Simulation summary

## In-Ga-Zn oxide (amorphous, 2:1:1 metal atomic ratio), O atom (neighbours Ga at 1.82 Å (which has 4 O), In at 2.25 Å (6 O), In at 2.31 Å (6 O), In at 2.39 Å (6 O); 2.19 Å from the defect) at an O vacancy (charge +2; the missing O was bonded to 2 In and 1 Ga; nearest metals In at 2.0 Å, In at 2.3 Å, Ga at 2.5 Å, In at 3.1 Å and In at 3.4 Å), broadening of 1 eV, energy axis shifted so the ZnO peak matches experiment
r²SCAN with half a core hole results
remark: such values missed their lab check; a learned potential made the glass; includes a lasting rearrangement of the glass
onset energy of the oxygen K-edge NEXAFS spectrum at the 0.25 Mb level: 531.81 eV
O K-edge XAS centroid (528–548 eV): 538.30 eV
O K-edge XAS peak position (1st of 2 peaks): 533.7 eV
energy position of oxygen K-edge XANES peak 2 of 2: 538.5 eV

## amorphous In-Ga oxide (In:Ga = 1:5), O atom (neighbours Ga at 1.91 Å (which has 5 O), Ga at 1.93 Å (5 O), Ga at 1.94 Å (5 O)), defect-free, quenched sample 8, 1 eV broadening, energy scale calibrated to ZnO's measured peak
r²SCAN with half a core hole results
remark: such values missed their lab check; a learned potential made the glass
onset energy of the oxygen K-edge NEXAFS spectrum at the 0.25 Mb level: 532.16 eV
O K-edge XAS centroid (528–548 eV): 539.74 eV
O K-edge XAS peak position (1st of 5 peaks): 535.1 eV
energy position of oxygen K-edge XANES peak 2 of 5: 537.2 eV
O K-edge XANES peak position (peak 3 of 5): 541.3 eV
O K-edge XAS peak position (4th of 5 peaks): 545.0 eV

## In-Ga-Zn oxide (amorphous, 5:1:6 metal atomic ratio), O atom (neighbours Zn at 2.00 Å (which has 4 O), Zn at 2.03 Å (4 O), In at 2.18 Å (6 O), In at 2.40 Å (6 O)), melt-quench model no. 6, without defects, 1 eV smearing, energy calibration from the experimental ZnO peak position
r²SCAN with half a core hole results
remark: such values missed their lab check; a learned potential made the glass
onset energy of the oxygen K-edge NEXAFS spectrum at the 0.25 Mb level: 531.42 eV
O K-edge XAS centroid (528–548 eV): 538.16 eV
O K-edge XAS peak position (1st of 3 peaks): 533.6 eV
energy position of oxygen K-edge XANES peak 2 of 3: 537.1 eV
O K-edge XANES peak position (peak 3 of 3): 544.9 eV

## a-InZnO (In:Zn = 1:2), O atom (neighbours Zn at 1.93 Å (which has 4 O), Zn at 2.05 Å (4 O), Zn at 2.05 Å (4 O), Zn at 2.10 Å (5 O)), quenched structure 3 without defects, reorganized into a lower-energy form, spectrum broadened by 1 eV, energy scale aligned using the measured ZnO peak
LAK with a full core hole on r²SCAN geometries results
remark: such values missed their lab check; a learned potential made the glass
onset energy of the oxygen K-edge NEXAFS spectrum at the 0.25 Mb level: 531.63 eV
O K-edge XAS centroid (528–548 eV): 538.65 eV
O K-edge XAS peak position (1st of 3 peaks): 534.0 eV
energy position of oxygen K-edge XANES peak 2 of 3: 539.9 eV
O K-edge XANES peak position (peak 3 of 3): 546.2 eV

## In-Ga-Zn oxide (amorphous, 10:1:1 metal atomic ratio), O atom (neighbours In at 2.05 Å (which has 4 O), Zn at 2.08 Å (5 O), In at 2.20 Å (6 O), In at 2.26 Å (6 O); 1.77 Å from the defect) at an O vacancy (charge +2; the missing O was bonded to 4 In; nearest metals In at 2.0 Å, In at 2.2 Å, In at 2.3 Å, In at 2.3 Å and Ga at 3.4 Å), broadening of 1 eV, energy axis shifted so the ZnO peak matches experiment
LAK with a full core hole on r²SCAN geometries results
remark: such values missed their lab check; a learned potential made the glass
onset energy of the oxygen K-edge NEXAFS spectrum at the 0.25 Mb level: 531.27 eV
O K-edge XAS centroid (528–548 eV): 538.24 eV
O K-edge XAS peak position (1st of 3 peaks): 533.8 eV
energy position of oxygen K-edge XANES peak 2 of 3: 537.6 eV
O K-edge XANES peak position (peak 3 of 3): 547.3 eV

## In-Ga-Zn oxide (amorphous, 1:2:1 metal atomic ratio), O atom (neighbours Zn at 1.97 Å (which has 5 O), In at 2.06 Å (5 O), In at 2.12 Å (6 O)), melt-quench model no. 7, without defects, 1 eV smearing, energy calibration from the experimental ZnO peak position
r²SCAN with a full core hole results
remark: such values missed their lab check; a learned potential made the glass
onset energy of the oxygen K-edge NEXAFS spectrum at the 0.25 Mb level: 531.10 eV
O K-edge XAS centroid (528–548 eV): 538.30 eV
O K-edge XAS peak position (1st of 4 peaks): 532.9 eV
energy position of oxygen K-edge XANES peak 2 of 4: 536.1 eV
O K-edge XANES peak position (peak 3 of 4): 539.0 eV
O K-edge XAS peak position (4th of 4 peaks): 545.4 eV

## a-InZnO (In:Zn = 1:1), O atom (neighbours In at 2.01 Å (which has 4 O), In at 2.07 Å (6 O), In at 2.10 Å (6 O)), melt-quench model no. 7, without defects, 1 eV smearing, energy calibration from the experimental ZnO peak position
r²SCAN with half a core hole results
remark: such values missed their lab check; a learned potential made the glass
onset energy of the oxygen K-edge NEXAFS spectrum at the 0.25 Mb level: 531.27 eV
O K-edge XAS centroid (528–548 eV): 538.42 eV
O K-edge XAS peak position (1st of 4 peaks): 534.7 eV
energy position of oxygen K-edge XANES peak 2 of 4: 536.7 eV
O K-edge XANES peak position (peak 3 of 4): 538.7 eV
O K-edge XAS peak position (4th of 4 peaks): 543.9 eV

## amorphous In-Ga-Zn oxide (In:Ga:Zn = 3:1:2), O atom (neighbours Zn at 1.91 Å (which has 4 O), Zn at 1.92 Å (4 O), In at 2.07 Å (5 O)), defect-free, quenched sample 5, 1 eV broadening, energy scale calibrated to ZnO's measured peak
LAK with a full core hole on r²SCAN geometries results
remark: such values missed their lab check; a learned potential made the glass
onset energy of the oxygen K-edge NEXAFS spectrum at the 0.25 Mb level: 531.47 eV
O K-edge XAS centroid (528–548 eV): 538.36 eV
O K-edge XAS peak position (1st of 2 peaks): 536.4 eV
energy position of oxygen K-edge XANES peak 2 of 2: 539.4 eV

## In-Ga-Zn oxide (amorphous, 4:2:3 metal atomic ratio), O atom (neighbours Zn at 1.95 Å (which has 4 O), Zn at 2.04 Å (4 O), In at 2.13 Å (6 O), In at 2.32 Å (6 O)), melt-quench model no. 5, without defects, 1 eV smearing, energy calibration from the experimental ZnO peak position
LAK with a full core hole on r²SCAN geometries results
remark: such values missed their lab check; a learned potential made the glass
onset energy of the oxygen K-edge NEXAFS spectrum at the 0.25 Mb level: 531.84 eV
O K-edge XAS centroid (528–548 eV): 538.32 eV
O K-edge XAS peak position (1st of 2 peaks): 533.4 eV
energy position of oxygen K-edge XANES peak 2 of 2: 539.0 eV

## In-Ga-Zn oxide (amorphous, 1:3:2 metal atomic ratio), O atom (neighbours Ga at 1.84 Å (which has 4 O), Ga at 1.90 Å (5 O), In at 2.11 Å (5 O); 2.9 Å from the defect) at an O vacancy (charge +2; the missing O was bonded to 2 Ga and 1 Zn; nearest metals Ga at 1.9 Å, Zn at 2.6 Å, Ga at 2.6 Å, Ga at 3.3 Å and Zn at 3.4 Å), broadening of 1 eV, energy axis shifted so the ZnO peak matches experiment
r²SCAN with half a core hole results
remark: such values missed their lab check; a learned potential made the glass
onset energy of the oxygen K-edge NEXAFS spectrum at the 0.25 Mb level: 532.20 eV
O K-edge XAS centroid (528–548 eV): 538.97 eV
O K-edge XAS peak position (1st of 5 peaks): 534.0 eV
energy position of oxygen K-edge XANES peak 2 of 5: 536.7 eV
O K-edge XANES peak position (peak 3 of 5): 539.6 eV
O K-edge XAS peak position (4th of 5 peaks): 542.1 eV

## a-GaZnO (Ga:Zn = 1:2), O atom (of a hydroxyl; neighbours Ga at 1.97 Å (which has 4 O), Zn at 1.98 Å (4 O); H at 0.979 Å; 0.98 Å from the defect) at interstitial H (charge +1; as a hydroxyl; nearest metals Zn at 2.3 Å, Ga at 2.4 Å, Ga at 2.8 Å, Zn at 3.0 Å and Zn at 3.1 Å), broadening of 1 eV, energy axis shifted so the ZnO peak matches experiment
LAK with a full core hole on r²SCAN geometries results
remark: such values missed their lab check; a learned potential made the glass; includes a lasting rearrangement of the glass
onset energy of the oxygen K-edge NEXAFS spectrum at the 0.25 Mb level: 534.07 eV
O K-edge XAS centroid (528–548 eV): 539.12 eV
photon energy at the only peak of the oxygen K-edge X-ray absorption spectrum: 536.7 eV

## a-InGaO (In:Ga = 1:1), O atom (neighbours In at 2.02 Å (which has 5 O), In at 2.08 Å (6 O), In at 2.09 Å (5 O)), melt-quench model no. 6, without defects, 1 eV smearing, energy calibration from the experimental ZnO peak position
r²SCAN with a full core hole results
remark: such values missed their lab check; a learned potential made the glass
onset energy of the oxygen K-edge NEXAFS spectrum at the 0.25 Mb level: 531.55 eV
O K-edge XAS centroid (528–548 eV): 538.31 eV
O K-edge XAS peak position (1st of 4 peaks): 533.2 eV
energy position of oxygen K-edge XANES peak 2 of 4: 535.8 eV
O K-edge XANES peak position (peak 3 of 4): 537.8 eV
O K-edge XAS peak position (4th of 4 peaks): 546.6 eV

## amorphous In-Zn oxide (In:Zn = 5:1), mean spectrum of 8 random O atoms, defect-free, quenched sample 4, 1 eV broadening, energy scale calibrated to ZnO's measured peak
LAK with a full core hole on r²SCAN geometries results
remark: such values missed their lab check; a learned potential made the glass
onset energy of the oxygen K-edge NEXAFS spectrum at the 0.25 Mb level: 531.35 eV
O K-edge XAS centroid (528–548 eV): 538.14 eV
O K-edge XAS peak position (1st of 2 peaks): 533.3 eV
energy position of oxygen K-edge XANES peak 2 of 2: 537.4 eV

## In-Ga-Zn oxide (amorphous, 1:4:1 metal atomic ratio), O atom (neighbours Ga at 1.83 Å (which has 4 O), Ga at 1.87 Å (5 O), Ga at 2.26 Å (6 O)), melt-quench model no. 8, without defects, 1 eV smearing, energy calibration from the experimental ZnO peak position
r²SCAN with half a core hole results
remark: such values missed their lab check; a learned potential made the glass
onset energy of the oxygen K-edge NEXAFS spectrum at the 0.25 Mb level: 532.46 eV
O K-edge XAS centroid (528–548 eV): 538.74 eV
O K-edge XAS peak position (1st of 2 peaks): 535.3 eV
energy position of oxygen K-edge XANES peak 2 of 2: 545.0 eV

## In-Ga-Zn oxide (amorphous, 3:2:1 metal atomic ratio), O atom (neighbours Ga at 1.89 Å (which has 4 O), In at 2.06 Å (5 O), In at 2.16 Å (6 O)), melt-quench model no. 8, without defects, 1 eV smearing, energy calibration from the experimental ZnO peak position
r²SCAN with a full core hole results
remark: such values missed their lab check; a learned potential made the glass
onset energy of the oxygen K-edge NEXAFS spectrum at the 0.25 Mb level: 531.78 eV
O K-edge XAS centroid (528–548 eV): 538.31 eV
O K-edge XAS peak position (1st of 3 peaks): 533.2 eV
energy position of oxygen K-edge XANES peak 2 of 3: 534.4 eV
O K-edge XANES peak position (peak 3 of 3): 537.6 eV

## In-Ga-Zn oxide (amorphous, 1:1:4 metal atomic ratio), O atom (of those within 4 Å) whose 1s level changes most at an O vacancy (charge 0)
LAK with a full core hole on r²SCAN geometries results
remark: such values missed their lab check; a learned potential made the glass; some sites may ionize in a larger cell; some sites include a lasting rearrangement of the glass
mean O K-edge NEXAFS onset of the 3 sites having 1 In, 1 Ga and 2 Zn as bonded neighbours (threshold of 0.25 Mb, spectra broadened by 1 eV and calibrated to the experimental peak of ZnO): 531.67 eV
mean O K-edge NEXAFS onset of the 5 sites having 4 Zn as bonded neighbours (threshold of 0.25 Mb, spectra broadened by 1 eV and calibrated to the experimental peak of ZnO): 531.78 eV
O K-edge NEXAFS centroid position (528 to 548 eV, broadened by 1 eV, energy axis calibrated on the experimental ZnO peak, mean of 25 absorbing sites): 538.49 eV
O K-edge absorption centroid (528–548 eV, 1 eV broadening, calibrated to the measured ZnO peak, minimum over 25 sites): 537.80 eV
centroid energy Ec of the O K-edge X-ray absorption spectrum (integration window 528–548 eV, 1 eV broadening, measured ZnO peak as energy calibrant, largest value for 25 sites): 538.81 eV
dispersion (1 s.d.) of oxygen K-edge X-ray absorption centroids across 25 sites: 0.23 eV